First-principles data

1. Hf2 N4 Nb1 Ti1 (R3m): MACE-MPA-0 (machine-learned potential) elastic modulus C44 158.5 GPa, ν_H 0.302, longitudinal sound speed in the polycrystalline material 6.544 km s⁻¹, speed of sound (shear waves, polycrystal) 3.486 km s⁻¹, elastic Debye temperature θ_D 521.6 K
2. stannite Zn2CuGaSe4 (I-42m): PET-OMAD-S (machine-learned potential) elastic modulus C44 38.75 GPa, ν_H 0.311, longitudinal sound speed in the polycrystalline material 4.308 km s⁻¹, speed of sound (shear waves, polycrystal) 2.256 km s⁻¹, elastic Debye temperature θ_D 268.5 K
3. Au1 La1 Y1 Zn1 (P4mm): PET-MAD-S 1.6 (machine-learned potential) elastic modulus C44 24.73 GPa, ν_H 0.342, longitudinal sound speed in the polycrystalline material 3.369 km s⁻¹, speed of sound (shear waves, polycrystal) 1.652 km s⁻¹, elastic Debye temperature θ_D 190.0 K
4. Mo4 Ta3 (I4/mmm): EAM (force field) elastic modulus C44 100.7 GPa, ν_H 0.319, longitudinal sound speed in the polycrystalline material 5.119 km s⁻¹, speed of sound (shear waves, polycrystal) 2.639 km s⁻¹, elastic Debye temperature θ_D 345.2 K
5. Bi1 Sb1 Ti2 Zr2 (I4mm): PET-MAD-S 1.6 (machine-learned potential) elastic modulus C44 24.51 GPa, ν_H 0.349, longitudinal sound speed in the polycrystalline material 4.275 km s⁻¹, speed of sound (shear waves, polycrystal) 2.058 km s⁻¹, elastic Debye temperature θ_D 248.6 K
6. CaTaN2 (R-3m): PET-MAD-S 1.6 (machine-learned potential) elastic modulus C44 135.2 GPa, ν_H 0.223, longitudinal sound speed in the polycrystalline material 6.818 km s⁻¹, speed of sound (shear waves, polycrystal) 4.069 km s⁻¹, elastic Debye temperature θ_D 583.9 K
7. Cs4TlCl5 (I4): MACE-MPA-0 (machine-learned potential) elastic modulus C44 3.79 GPa, ν_H 0.301, longitudinal sound speed in the polycrystalline material 2.333 km s⁻¹, speed of sound (shear waves, polycrystal) 1.244 km s⁻¹, elastic Debye temperature θ_D 118.7 K
8. ScTiAg4 (P4/mmm): SevenNet-l3i5 (machine-learned potential) elastic modulus C44 44.73 GPa, ν_H 0.408
9. Cs2 H6 Na1 Sc1 (Fm-3m): DFT-PBEsol elastic modulus C44 19.43 GPa, ν_H 0.213, longitudinal sound speed in the polycrystalline material 3.526 km s⁻¹, speed of sound (shear waves, polycrystal) 2.129 km s⁻¹, elastic Debye temperature θ_D 270.1 K
10. VPd5Cu4 (P4/mmm): DFT-PBEsol elastic modulus C44 111.8 GPa, largest single-site spin moment (m_max) 1.144 μ_B
11. Al2 C1 N1 Nb4 (P-3m1): PET-OMat-S (machine-learned potential) elastic modulus C44 126.6 GPa, ν_H 0.268
12. InAlSe2 (R3m): DFT-PBEsol elastic modulus C44 27.29 GPa, ν_H 0.263, longitudinal sound speed in the polycrystalline material 4.045 km s⁻¹, speed of sound (shear waves, polycrystal) 2.295 km s⁻¹, elastic Debye temperature θ_D 268.8 K
13. Au2 Rh1 Y1 (I4/mmm): PET-OMat-S (machine-learned potential) elastic modulus C44 64.47 GPa, ν_H 0.335, longitudinal sound speed in the polycrystalline material 3.861 km s⁻¹, speed of sound (shear waves, polycrystal) 1.923 km s⁻¹, elastic Debye temperature θ_D 242.7 K
14. Se1 Si2 Te1 Zr2 (P4mm): DFT (r2SCAN) elastic modulus C44 38.18 GPa, ν_H 0.150, longitudinal sound speed in the polycrystalline material 4.178 km s⁻¹, speed of sound (shear waves, polycrystal) 2.681 km s⁻¹, elastic Debye temperature θ_D 317.2 K
15. LiBS2 (I-42d): MACE-MPA-0 (machine-learned potential) elastic modulus C44 54.14 GPa, highest Γ-point phonon frequency of the simulation cell 654.3 cm⁻¹, ν_H 0.289, longitudinal sound speed in the polycrystalline material 7.593 km s⁻¹, speed of sound (shear waves, polycrystal) 4.134 km s⁻¹, elastic Debye temperature θ_D 558.5 K
16. Sc2Fe3Al (P63/mmc): DFT (r2SCAN) (remark: doubtful) elastic modulus C44 50.15 GPa, ν_H 0.241, longitudinal sound speed in the polycrystalline material 5.986 km s⁻¹, speed of sound (shear waves, polycrystal) 3.497 km s⁻¹, elastic Debye temperature θ_D 465.1 K